First-principles data

We ran PBEsol ΔSCF on r²SCAN+rVV10 geometries on a C atom (bonded to 3 H and C) of intact adsorbed BuOH on TiO2(001) (anatase, hydroxylated, terminal OH at 4.7 nm⁻²) (surface concentration Γ = 0.78 nm⁻²) (remark: the real surface's full reconstruction is left out) and found that its core-level C 1s binding energy (from the vacuum level of the adsorbate-free surface, calibrated to one measured line) is 290.09 eV. When a C atom (in CH3; bonded to 3 H, and to 2 Hf of the surface) of reacted AlMe2(OiPr) (split into C4H10AlO (on Hf and O) and CH3 (on Hf)) on bare monoclinic HfO2(001) (coverage 0.95 per nm²) is calculated with r²SCAN ΔSCF on r²SCAN+rVV10 geometries (remark: its lab check passed, but had no case like this; the surface is metastable, as it has a lower form; other products may be lower), the core-level C 1s binding energy (from the vacuum level of the adsorbate-free surface, calibrated to one measured line) is 288.71 eV. When a C atom (bonded to 3 H and C) of intact adsorbed EtOH on pristine (1-102) facet of α-phase Al2O3 (surface concentration Γ = 0.82 nm⁻²) is calculated with HSE06 ΔSCF on r²SCAN+rVV10 geometries, the core-level C 1s binding energy (from the vacuum level of the adsorbate-free surface, calibrated to one measured line) is 290.58 eV. We ran PBEsol ΔSCF on r²SCAN+rVV10 geometries on a C atom (in C6H18ClSb2Si2; bonded to 3 H and Si; one of 6 alike) of the adsorbed product of the step O-SbCl2* + Sb(SiMe3)3 → O-SbCl(Sb(SiMe3)2)* + SiMe3Cl (earlier: SbCl3 binds at O-H and loses Cl as HCl) on α-cristobalite SiO2(101) slab with single (Q3) silanols at a coverage of 4.9 nm⁻² (surface concentration Γ = 0.61 nm⁻²) (remark: its lab check passed, but had no case like this; the product may have lower forms; less sure, as electrons probably drifted into a level that the hole pulls down) and found that its core-level C 1s binding energy (from the vacuum level of the adsorbate-free surface, calibrated to one measured line) is 289.57 eV.